According to HSE12, Be substituting for Si in BaSi2 in P4332 (12.5% Be) (remark: doubtful) has a net spin moment of the cell of 0.250 μB and a largest spin moment on one atom of 0.010 μB.
At the rVV10 level, an atomically thin sheet of ZrSn₃Se₈ in P2/m, No. 10 (1-layer slab) (remark: doubtful: the gap is so narrow that the bands may be crossed or inverted) shows a calculated smallest direct gap of 0.113 eV.
At the r²SCAN+rVV10 level, a Cr atom occupying a Mn lattice site (Cr_Mn) in Ag₄Mn₃Te₈ in R3̄m, No. 166 (1 out of 6) (remark: doubtful: it includes the strain energy of another functional's geometry) shows a substitution energy of -0.02 eV.
At the Stillinger-Weber (force field) level, Zn2SeTe in I-42d shows a lowest optical phonon at the zone centre (negative if imaginary) of 102.7 cm⁻¹.
At the r²SCAN+rVV10 level, Ge₂BiInTe₅ in P3m1, No. 156 shows a lattice constant a of 4.231 Å and a lattice constant c of 17.54 Å.
At the optB86b-vdW level, LaPtInGa₂ in P4/nmm, No. 129 shows a calculated band gap of 0.00 eV.
At the PBEsol level, Ag₉Cu (101) in P4/m, No. 83 (d_slab = 10.1 Å) shows a calculated band gap of 0.00 eV.
According to PBEsol, a Si atom occupying a N lattice site (Si_N) (site 3 of 3) in Ca₂LaTaN₄ in Pmn2₁, No. 31 (1 out of 16) has a net spin moment of the cell of 1 μB and a largest spin moment on one atom of 0.257 μB.
At the r²SCAN level, a Pb atom occupying a Si lattice site (Pb_Si) in Ca₂Pd₆Si in R3̄m, No. 166 (1 out of 4) shows a density of states within about 0.4 eV of the Fermi level of 0.232 states/eV per atom.
At the HISS level, Ti₃Sb (101) in I4/mcm, No. 140 (d_slab = 9.3 Å) shows a calculated band gap of 0.00 eV. In the lab, bulk Ti3Sb (phase not stated) shows a band gap of 0 eV (a metal, no gap).
At the HSEsol level, the (100) surface of Mg3Hf2TiN6 in C2/m (6.6 Å film) (remark: doubtful: it includes the strain energy of another functional's geometry) shows a surface energy of 1.31 J/m².
According to r²SCAN+D3(BJ), the (100) surface of Y3Sc2InN6 in C2/m (5.0 Å film) has a work function of 2.97 eV.
At the r²SCAN level, VMo₃B₄ in Pm, No. 6 shows a density of states within about 0.4 eV of the Fermi level of 0.480 states/eV per atom, a shear modulus (Hill average) of 183.3 GPa, a Young's modulus (Hill average) of 460.4 GPa, an energy of mixing from VB and MoB in the Pnma structure of -12.37 meV/atom, a Poisson's ratio (Hill average) of 0.256 and a longitudinal speed of sound in a polycrystal of 8.399 km/s.
At the HSE06 level, a Ga atom occupying a Si lattice site (Ga_Si) (next to 1 Si, 5 Ti and 3 Zr) in Zr₂Ti₃Si₄ in P2₁/c, No. 14 (1 out of 16) shows a density of states within about 0.4 eV of the Fermi level of 0.478 states/eV per atom.
At the HSE06 level, a vanadium atom occupying a Ti lattice site (site 2 of 2) in Zr₂Ti₄CrN₇ in I4/mmm, No. 139 (x_V = 25%) (remark: not the ground state) shows a net spin moment of the cell of 4.641 μB and a largest spin moment on one atom of 2.698 μB.
According to PBEsol, MgZr₃Ti₂ (110) in P4/mmm, No. 123 (d_slab = 8.5 Å) has a work function of 3.84 eV.
According to HSE06, a Li atom occupying an Au lattice site (Li_Au) in YAuSi in P31m, No. 157 (1 out of 9) has a density of states within about 0.4 eV of the Fermi level of 0.131 states/eV per atom.
At the r²SCANh level, a neutral As-site vacancy (V_As) in KAsS₃ in P2₁, No. 4 (supercell of 30 atoms) shows a calculated gap between filled and empty levels of 0.861 eV, a net spin moment of the cell of 1 μB and a largest spin moment on one atom of 0.310 μB.
At the AM05 level, Rh substituting for In in In2Ge2O7 in Fd-3m (1 in 8) shows a net spin moment of the cell of 2 μB and a largest spin moment on one atom of 1.094 μB.
At the HSEsol level, a neutral Sr-site vacancy (V_Sr) in SrCuMnSe₃ in P2₁/m, No. 11 (supercell of 24 atoms) shows a net spin moment of the cell of 14.04 μB and a largest spin moment on one atom of 4.268 μB.
At the r²SCAN+rVV10 level, a Cl atom occupying a Br lattice site (Cl_Br) (next to 3 Sc and 1 Y) in Y₂Sc₂BBr₅ in C2/m, No. 12 (1 out of 15) shows a substitution energy of -0.40 eV.
At the PBEsol level, Hf4NbC2N3 in Cm shows an elastic Debye temperature of 560.3 K.
According to PET-OMat-S (machine-learned potential), ZrTaW₄ in P6₃mc, No. 186 has a volume of 18.1 Å³ per atom.
According to r²SCAN, Pt₂Pd₃Cu in P4/mmm, No. 123 has a density of states within about 0.4 eV of the Fermi level of 1.268 states/eV per atom.